Relaxed structures from a DFT study of interstitial V at the 90° Shockley partial in Si (Fd-3m)

They can include metastable forms and reference structures, such as a clean host or a free molecule. Learned potentials proposed many of the starting structures, and made any amorphous part.

The defect in the dipole's cell (Si576V, charge +1, net moment 4 μB), relaxed in r2SCAN:
577
Lattice="18.8602 -18.9094 0.0129 21.0645 18.9094 -0.0214 0 0 15.3992" pbc="T T T"
Si 19.64 -16.15 0.015
Si 21.828 -15.349 0.018
Si 15.071 -12.995 0.011
Si 21.736 -12.993 0.013
Si 17.293 -12.202 0.015
Si 23.921 -12.167 0.013
Si 10.549 -9.863 0.014
Si 17.262 -9.837 0.012
Si 23.893 -9.827 0.011
Si 19.488 -9.053 0.012
Si 19.517 -6.693 0.014
Si 26.106 -6.719 0.006
Si 28.342 -6.041 0.03
Si 8.26 -5.883 0.008
Si 15.07 -5.896 0.006
Si 21.745 -5.903 0.012
Si 15.168 -3.53 0.006
Si 21.841 -3.545 0.014
Si 3.681 -2.757 0.018
Si 17.441 -2.756 0.008
Si 24.071 -2.75 0.011
Si 17.733 -0.407 0.017
Si 1.082 0.397 0.025
Si 19.97 0.401 0.002
Si 20.254 2.75 0.01
Si 34.016 2.708 0.005
Si 7.338 2.79 0.001
Si 13.743 2.892 0.018
Si 29.327 3.436 0.028
Si 22.502 3.55 0.01
Si 15.952 3.603 0.009
Si 36.227 3.55 -0.001
Si 29.36 5.834 0.014
Si 16.016 5.938 0.01
Si 22.615 5.908 0.006
Si 31.609 6.644 -0.006
Si 18.225 6.71 0.004
Si 24.858 6.684 0.01
Si 11.647 9.056 -0.008
Si 18.249 9.056 0.004
Si 24.892 9.05 0.004
Si 13.852 9.818 0.023
Si 27.128 9.83 0.012
Si 20.456 9.85 -0.002
Si 20.424 12.205 -0.006
Si 27.104 12.205 -0.001
Si 16.027 12.937 -0.014
Si 22.632 12.996 -0.007
Si 22.538 15.355 -0.011
Si 18.109 16.133 -0.014
Si 28.402 -3.724 0.074
Si 30.661 -2.926 0.126
V 28.635 -1.272 0.055
Si 3.348 -0.398 0.078
Si 7.628 0.427 0.071
Si 13.835 12.151 0.052
Si 13.347 0.611 0.265
Si 31.145 -0.611 0.6
Si 11.133 0.615 1.256
Si 33.34 -0.61 1.665
Si 11.72 -3.424 1.806
Si 10.577 2.866 1.761
Si 16.325 -16.145 1.936
Si 18.526 -15.344 1.941
Si 18.423 -12.988 1.937
Si 25.023 -12.962 1.924
Si 13.897 -12.255 1.935
Si 20.63 -12.198 1.937
Si 13.892 -9.862 1.928
Si 20.596 -9.842 1.934
Si 27.186 -9.825 1.912
Si 16.133 -9.063 1.939
Si 29.409 -9.117 1.934
Si 9.432 -9.04 1.94
Si 22.805 -9.044 1.937
Si 16.166 -6.687 1.942
Si 22.83 -6.693 1.936
Si 9.436 -6.635 1.929
Si 18.413 -5.908 1.94
Si 25.047 -5.913 1.933
Si 11.688 -5.823 1.869
Si 25.133 -3.56 1.925
Si 4.835 -3.534 1.947
Si 18.515 -3.545 1.945
Si 33.76 -2.899 1.923
Si 20.765 -2.751 1.939
Si 14.057 -2.702 1.91
Si 21.025 -0.398 1.928
Si 23.287 0.404 1.888
Si 37.713 0.405 1.907
Si 23.608 2.75 1.927
Si 4.074 2.76 1.933
Si 16.964 2.755 1.939
Si 32.735 3.384 1.92
Si 19.189 3.548 1.937
Si 25.898 3.507 1.929
Si 6.226 3.606 1.905
Si 12.711 3.727 1.923
Si 32.719 5.802 1.916
Si 19.296 5.903 1.931
Si 25.984 5.881 1.928
Si 12.735 6.034 1.933
Si 14.95 6.735 1.935
Si 21.519 6.701 1.93
Si 8.341 6.762 1.864
Si 28.268 9.031 1.935
Si 14.957 9.062 1.944
Si 21.555 9.06 1.927
Si 17.155 9.845 1.929
Si 23.78 9.849 1.926
Si 17.122 12.188 1.925
Si 23.756 12.214 1.922
Si 19.313 12.988 1.92
Si 25.98 13.009 1.924
Si 19.216 15.338 1.91
Si 21.4 16.144 1.913
Si 21.084 18.502 1.921
Si 29.416 -6.8 1.961
Si 31.603 -6.021 2.016
Si 27.344 -2.777 1.975
Si 7.058 -2.706 1.955
Si 14.527 -0.374 2.012
Si 27.464 -0.347 1.987
Si 4.478 0.414 1.999
Si 16.744 0.401 1.965
Si 30.381 2.64 2
Si 28.249 6.631 1.955
Si 31.592 -3.696 2.1
Si 6.791 -0.339 2.106
Si 29.752 0.339 2.269
Si 11.233 -0.342 3.464
Si 34.264 0.342 3.673
Si 9.467 3.681 3.696
Si 26.088 -9.073 3.843
Si 12.777 -9.032 3.845
Si 12.792 -6.632 3.824
Si 10.66 -2.649 3.754
Si 24.253 -0.408 3.847
Si 36.575 -0.418 3.775
Si 1.103 0.406 3.842
Si 33.987 2.706 3.82
Si 13.684 2.781 3.83
Si 36.212 3.534 3.83
Si 9.449 6.005 3.767
Si 31.609 6.634 3.85
Si 24.871 6.692 3.85
Si 24.909 9.066 3.847
Si 20.416 12.194 3.846
Si 27.148 12.254 3.844
Si 22.622 12.986 3.845
Si 22.521 15.342 3.838
Si 18.115 16.146 3.833
Si 19.647 -16.145 3.866
Si 21.833 -15.342 3.869
Si 15.065 -13.01 3.855
Si 21.733 -12.992 3.862
Si 17.289 -12.213 3.86
Si 23.926 -12.196 3.859
Si 10.547 -9.87 3.86
Si 23.888 -9.853 3.858
Si 17.262 -9.849 3.859
Si 19.487 -9.061 3.859
Si 19.519 -6.702 3.859
Si 26.09 -6.746 3.856
Si 28.302 -6.042 3.86
Si 15.054 -5.871 3.865
Si 21.743 -5.907 3.861
Si 8.323 -5.803 3.863
Si 28.331 -3.732 3.871
Si 21.847 -3.553 3.857
Si 34.825 -3.613 3.877
Si 15.127 -3.494 3.872
Si 8.311 -3.388 3.853
Si 3.657 -2.766 3.862
Si 24.075 -2.764 3.857
Si 17.42 -2.744 3.871
Si 3.335 -0.406 3.868
Si 17.714 -0.394 3.928
Si 13.429 0.424 3.904
Si 19.981 0.4 3.885
Si 26.451 0.409 3.899
Si 26.978 2.726 3.891
Si 20.266 2.75 3.86
Si 7.293 2.892 3.857
Si 22.515 3.547 3.854
Si 15.9 3.552 3.86
Si 29.358 5.817 3.905
Si 15.993 5.903 3.86
Si 22.625 5.91 3.851
Si 18.207 6.688 3.854
Si 11.643 6.765 3.856
Si 18.239 9.037 3.85
Si 11.643 9.083 3.867
Si 13.859 9.81 3.876
Si 20.446 9.839 3.852
Si 27.15 9.861 3.852
Si 13.848 12.132 3.908
Si 16.025 12.954 3.859
Si 30.463 -2.872 4.015
Si 29.326 3.412 3.965
Si 7.703 0.602 4.123
Si 29.888 -0.624 4.49
Si 9.906 0.606 5.125
Si 27.702 -0.624 5.559
Si 10.444 2.85 5.629
Si 11.71 -3.435 5.74
Si 33.422 -0.431 5.697
Si 37.699 0.397 5.699
Si 8.356 6.747 5.716
Si 21.104 18.511 5.738
Si 16.3 -16.154 5.781
Si 18.508 -15.356 5.789
Si 18.413 -12.997 5.788
Si 25.022 -12.945 5.797
Si 13.942 -12.205 5.78
Si 20.622 -12.208 5.788
Si 20.586 -9.853 5.787
Si 13.915 -9.83 5.769
Si 27.194 -9.83 5.763
Si 22.794 -9.062 5.783
Si 29.399 -9.066 5.796
Si 9.43 -9.046 5.787
Si 16.151 -9.048 5.781
Si 16.181 -6.681 5.779
Si 22.815 -6.716 5.786
Si 29.398 -6.743 5.806
Si 9.434 -6.645 5.784
Si 31.603 -6.005 5.835
Si 18.425 -5.906 5.784
Si 25.025 -5.946 5.782
Si 11.682 -5.832 5.763
Si 4.82 -3.551 5.778
Si 25.087 -3.611 5.788
Si 18.532 -3.548 5.784
Si 27.296 -2.904 5.782
Si 20.783 -2.752 5.787
Si 33.708 -2.793 5.775
Si 7.028 -2.708 5.769
Si 14.019 -2.696 5.821
Si 21.049 -0.401 5.803
Si 4.318 0.408 5.819
Si 23.281 0.409 5.796
Si 16.952 2.748 5.788
Si 4.079 2.772 5.782
Si 23.594 2.758 5.787
Si 19.186 3.54 5.782
Si 25.865 3.543 5.797
Si 32.86 3.511 5.778
Si 6.235 3.629 5.801
Si 12.657 3.581 5.757
Si 12.703 5.925 5.766
Si 19.294 5.899 5.779
Si 25.969 5.906 5.785
Si 32.785 5.884 5.77
Si 14.916 6.691 5.784
Si 21.521 6.691 5.777
Si 28.23 6.663 5.802
Si 14.94 9.03 5.797
Si 28.26 9.05 5.782
Si 21.556 9.051 5.774
Si 17.146 9.815 5.775
Si 23.78 9.837 5.774
Si 17.125 12.156 5.77
Si 23.752 12.202 5.767
Si 19.309 12.988 5.768
Si 25.973 12.994 5.768
Si 19.221 15.345 5.761
Si 21.407 16.148 5.763
Si 31.584 -3.683 5.883
Si 6.526 -0.374 5.882
Si 16.585 0.406 5.853
Si 30.637 2.681 5.875
Si 14.263 -0.335 5.95
Si 31.234 0.371 6.122
Si 9.812 -0.374 7.309
Si 10.408 -2.682 7.596
Si 26.771 0.337 7.562
Si 34.519 0.375 7.588
Si 9.463 3.675 7.588
Si 9.44 5.998 7.643
Si 19.641 -16.149 7.715
Si 21.829 -15.347 7.718
Si 15.073 -12.994 7.711
Si 21.738 -12.99 7.713
Si 17.294 -12.2 7.715
Si 23.923 -12.162 7.713
Si 10.55 -9.862 7.714
Si 17.263 -9.835 7.712
Si 23.898 -9.82 7.71
Si 12.787 -9.051 7.696
Si 19.489 -9.051 7.713
Si 26.105 -9.04 7.688
Si 12.815 -6.666 7.675
Si 19.52 -6.691 7.714
Si 26.128 -6.701 7.705
Si 8.26 -5.883 7.708
Si 15.072 -5.896 7.707
Si 21.748 -5.901 7.713
Si 28.339 -5.935 7.727
Si 28.387 -3.591 7.743
Si 34.816 -3.634 7.673
Si 8.185 -3.51 7.697
Si 15.17 -3.53 7.707
Si 21.854 -3.543 7.716
Si 3.682 -2.756 7.717
Si 17.446 -2.757 7.711
Si 24.089 -2.752 7.711
Si 17.736 -0.407 7.721
Si 24.45 -0.41 7.651
Si 36.727 -0.41 7.655
Si 1.084 0.398 7.725
Si 19.973 0.399 7.71
Si 20.257 2.748 7.712
Si 27.026 2.699 7.672
Si 34.019 2.709 7.705
Si 7.338 2.79 7.701
Si 13.743 2.891 7.718
Si 29.334 3.438 7.733
Si 22.506 3.547 7.713
Si 15.951 3.603 7.709
Si 36.228 3.552 7.698
Si 29.364 5.834 7.714
Si 16.016 5.938 7.709
Si 22.616 5.905 7.708
Si 31.611 6.647 7.694
Si 11.644 6.74 7.684
Si 18.225 6.711 7.704
Si 24.859 6.684 7.712
Si 11.643 9.064 7.693
Si 18.25 9.056 7.703
Si 24.892 9.05 7.705
Si 13.851 9.819 7.72
Si 27.129 9.828 7.71
Si 20.456 9.851 7.698
Si 13.832 12.15 7.746
Si 20.425 12.206 7.693
Si 27.104 12.204 7.698
Si 16.024 12.94 7.683
Si 22.632 12.998 7.693
Si 22.539 15.356 7.689
Si 18.11 16.136 7.681
Si 30.6 -2.859 7.838
Si 3.349 -0.397 7.778
Si 7.628 0.427 7.771
Si 13.346 0.61 7.965
Si 31.14 -0.611 8.305
Si 11.132 0.615 8.955
Si 33.336 -0.605 9.34
Si 11.72 -3.424 9.506
Si 10.576 2.866 9.46
Si 16.325 -16.144 9.636
Si 18.526 -15.343 9.641
Si 18.424 -12.987 9.637
Si 25.023 -12.959 9.624
Si 13.9 -12.252 9.634
Si 20.631 -12.197 9.636
Si 13.895 -9.86 9.628
Si 20.599 -9.84 9.634
Si 27.187 -9.82 9.609
Si 16.135 -9.061 9.639
Si 29.403 -9.094 9.63
Si 9.432 -9.04 9.64
Si 22.807 -9.041 9.636
Si 29.402 -6.773 9.638
Si 16.169 -6.685 9.643
Si 22.836 -6.69 9.636
Si 9.436 -6.635 9.628
Si 18.417 -5.906 9.641
Si 25.052 -5.907 9.63
Si 11.688 -5.823 9.568
Si 25.148 -3.555 9.637
Si 4.835 -3.534 9.646
Si 18.524 -3.543 9.647
Si 33.759 -2.892 9.614
Si 20.778 -2.751 9.641
Si 14.057 -2.702 9.61
Si 21.051 -0.399 9.625
Si 27.621 -0.421 9.601
Si 23.327 0.392 9.58
Si 37.713 0.406 9.605
Si 23.62 2.742 9.625
Si 4.074 2.761 9.633
Si 16.964 2.755 9.639
Si 32.739 3.392 9.621
Si 19.189 3.548 9.636
Si 25.913 3.494 9.62
Si 6.226 3.608 9.605
Si 12.711 3.727 9.621
Si 32.724 5.806 9.615
Si 19.296 5.903 9.63
Si 25.989 5.872 9.624
Si 12.735 6.034 9.629
Si 14.95 6.735 9.633
Si 21.519 6.701 9.63
Si 8.341 6.767 9.564
Si 28.268 9.032 9.634
Si 14.957 9.061 9.64
Si 21.555 9.06 9.626
Si 17.155 9.846 9.627
Si 23.779 9.851 9.625
Si 17.122 12.189 9.621
Si 23.756 12.215 9.622
Si 19.312 12.989 9.618
Si 25.98 13.009 9.623
Si 19.216 15.339 9.607
Si 21.4 16.145 9.611
Si 21.084 18.503 9.62
Si 31.599 -6.024 9.708
Si 27.364 -2.778 9.673
Si 7.058 -2.706 9.655
Si 14.526 -0.374 9.712
Si 4.477 0.414 9.7
Si 16.742 0.402 9.665
Si 30.392 2.658 9.713
Si 28.251 6.632 9.654
Si 31.595 -3.703 9.755
Si 6.79 -0.34 9.806
Si 29.83 0.352 9.959
Si 11.232 -0.342 11.163
Si 34.258 0.338 11.355
Si 9.467 3.681 11.395
Si 26.09 -9.067 11.541
Si 12.777 -9.03 11.545
Si 12.793 -6.631 11.524
Si 10.659 -2.649 11.454
Si 24.302 -0.404 11.547
Si 36.57 -0.416 11.472
Si 1.099 0.405 11.544
Si 26.519 0.39 11.493
Si 33.988 2.704 11.519
Si 13.684 2.781 11.528
Si 22.518 3.545 11.547
Si 36.212 3.533 11.53
Si 22.627 5.908 11.548
Si 9.449 6.005 11.464
Si 31.61 6.637 11.549
Si 24.872 6.69 11.543
Si 18.238 9.038 11.549
Si 24.91 9.065 11.544
Si 20.415 12.196 11.545
Si 27.147 12.254 11.544
Si 22.621 12.987 11.544
Si 22.52 15.343 11.537
Si 18.116 16.147 11.529
Si 19.647 -16.145 11.566
Si 21.833 -15.341 11.569
Si 15.065 -13.01 11.555
Si 21.734 -12.99 11.562
Si 17.289 -12.212 11.559
Si 23.927 -12.193 11.558
Si 10.549 -9.868 11.56
Si 17.264 -9.848 11.559
Si 23.891 -9.849 11.557
Si 19.49 -9.059 11.559
Si 19.523 -6.699 11.56
Si 26.095 -6.737 11.554
Si 28.307 -6.027 11.559
Si 15.055 -5.87 11.564
Si 21.749 -5.903 11.56
Si 8.323 -5.803 11.562
Si 28.358 -3.713 11.58
Si 34.828 -3.613 11.564
Si 15.127 -3.493 11.571
Si 21.86 -3.548 11.564
Si 8.311 -3.388 11.553
Si 3.656 -2.766 11.562
Si 24.093 -2.757 11.563
Si 17.42 -2.743 11.569
Si 3.332 -0.406 11.569
Si 17.718 -0.393 11.624
Si 13.428 0.424 11.603
Si 19.987 0.399 11.575
Si 20.268 2.75 11.557
Si 26.991 2.718 11.586
Si 7.293 2.892 11.556
Si 15.9 3.553 11.559
Si 29.358 5.827 11.608
Si 15.993 5.904 11.559
Si 18.207 6.689 11.553
Si 11.643 6.765 11.551
Si 11.642 9.083 11.554
Si 13.86 9.806 11.572
Si 20.445 9.84 11.55
Si 27.15 9.862 11.551
Si 13.851 12.126 11.594
Si 16.025 12.954 11.555
Si 30.501 -2.878 11.684
Si 29.328 3.428 11.665
Si 7.702 0.602 11.822
Si 29.977 -0.621 12.137
Si 9.905 0.606 12.824
Si 27.789 -0.569 13.192
Si 10.444 2.85 13.328
Si 11.71 -3.434 13.439
Si 33.434 -0.435 13.393
Si 37.688 0.395 13.4
Si 8.356 6.743 13.414
Si 21.097 18.51 13.44
Si 16.3 -16.154 13.481
Si 18.508 -15.355 13.489
Si 18.414 -12.996 13.488
Si 25.022 -12.946 13.496
Si 13.941 -12.206 13.479
Si 20.623 -12.205 13.488
Si 13.915 -9.83 13.468
Si 20.59 -9.848 13.487
Si 27.193 -9.834 13.459
Si 22.8 -9.054 13.482
Si 29.403 -9.083 13.49
Si 9.43 -9.046 13.486
Si 16.151 -9.048 13.481
Si 29.412 -6.762 13.484
Si 16.18 -6.681 13.479
Si 22.823 -6.705 13.487
Si 9.434 -6.645 13.484
Si 31.616 -6.023 13.53
Si 18.425 -5.906 13.482
Si 25.038 -5.929 13.48
Si 11.682 -5.831 13.462
Si 31.608 -3.704 13.546
Si 4.819 -3.551 13.478
Si 25.114 -3.587 13.505
Si 18.53 -3.547 13.482
Si 27.339 -2.875 13.506
Si 33.724 -2.797 13.471
Si 7.028 -2.709 13.469
Si 14.018 -2.696 13.519
Si 20.779 -2.75 13.483
Si 21.05 -0.4 13.494
Si 4.317 0.407 13.519
Si 16.585 0.407 13.548
Si 23.282 0.413 13.476
Si 16.952 2.749 13.486
Si 4.078 2.772 13.481
Si 23.592 2.761 13.484
Si 19.186 3.541 13.479
Si 25.863 3.544 13.481
Si 32.859 3.507 13.477
Si 6.235 3.628 13.5
Si 12.657 3.581 13.455
Si 12.704 5.925 13.462
Si 19.294 5.899 13.477
Si 25.969 5.907 13.479
Si 32.784 5.882 13.469
Si 14.916 6.692 13.484
Si 21.521 6.691 13.474
Si 28.228 6.668 13.502
Si 14.94 9.031 13.496
Si 21.555 9.051 13.472
Si 28.259 9.053 13.483
Si 17.146 9.815 13.474
Si 23.78 9.836 13.471
Si 17.124 12.156 13.467
Si 23.751 12.201 13.466
Si 19.308 12.988 13.468
Si 25.973 12.994 13.468
Si 19.218 15.345 13.46
Si 21.405 16.148 13.463
Si 6.526 -0.375 13.582
Si 14.263 -0.335 13.648
Si 30.633 2.682 13.573
Si 31.246 0.373 13.82
Si 9.813 -0.374 15.009
Si 10.409 -2.681 15.296
Si 26.659 0.396 15.275
Si 34.507 0.372 15.295
Si 9.463 3.673 15.288
Si 9.441 5.996 15.342
Si 12.785 -9.052 15.395
Si 26.102 -9.057 15.387
Si 12.814 -6.667 15.374
Si 34.815 -3.638 15.377
Si 8.185 -3.509 15.397
Si 24.389 -0.407 15.361
Si 36.719 -0.413 15.362
Si 27.008 2.731 15.376
Si 11.646 6.734 15.383
